formula  symmetry  method  V/N [Å3/atom]
SnHgCs2O4  I-4, no. 82  r2SCAN+rVV10  20.8